Simulation summary

1. cubic Al3 As4 In1 (P4̄3m), Re_In, an ordered alloy, with the pure elements as reservoirs: r2SCAN with HSE06 band edges (remark: not checked against measurements) formation energy for EF in the middle of the band gap 3.49 eV, defect charge state q (EF at midgap) 0.00 e
2. rhombohedral lanthanum aluminium oxide, Taᵢ, with the pure elements as reservoirs: r2SCAN with HSE06 band edges (remark: a lower state may be missing; the guest may have taken a host atom's site; an unsure finite-size correction; not checked against measurements) formation energy for EF in the middle of the band gap 5.32 eV, defect charge state q (EF at midgap) 5 e
3. Ga3AlP4 (P-43m), interstitial W, an ordered alloy, with the pure elements as reservoirs: r2SCAN with HSE06 band edges (remark: a lower state may be missing; not checked against measurements) formation energy for EF in the middle of the band gap 4.72 eV, defect charge state q (EF at midgap) 0.00 e
4. tetragonal zirconium(IV) silicate (I4₁/amd), Ba_Si, with the pure elements as reservoirs: r2SCAN with HSE06 band edges (remark: not converged with the cell's size; not checked against measurements) formation energy for EF in the middle of the band gap 8.80 eV, defect charge state q (EF at midgap) -2 e